Computed values

splitting of surface-bound SiClF$_3$ into surface-bound SiF$_3$ and one chlorine adatom on the nickel/silicon-terminated (010) face of NiSi (b the shortest axis, c the longest) by harmonic transition-state theory on RPBE//rev-vdW-DF2 (remark: the reactant is unbound in this method, so this means little) → log10 of the forward rate coefficient in s⁻¹ at 200 °C 4.5, log10 of the forward rate coefficient in s⁻¹ at 300 °C 5.8, log10 of the forward rate coefficient in s⁻¹ at 400 °C 6.7
amorphous In-Zn mixed oxide with a molar In-to-Zn ratio of 2:1, O atom (bonded to 3 In and 1 Zn; 3.18 Å from the defect) at an O vacancy (charge +2; the missing O was bonded to 3 In and 1 Zn; nearest metals Zn at 2.0 Å, In at 2.4 Å, In at 2.5 Å, In at 2.6 Å and In at 3.3 Å) by HSE06 on r2SCAN geometries (remark: such values missed their lab check; a learned potential made the glass; the sign means little, as η is near 1) → oxygen-17 quadrupolar coupling C_Q 3.27 MHz